Compound, Space group, Functional, Remark, Energy of mixing from Ga4NAs2Sb and Ga4NP2Sb in the I-42m structure [meV/atom]
Ga4NAsPSb, #5, PBEsol+D3(BJ), doubtful: it includes the strain energy of another functional's geometry, -0.538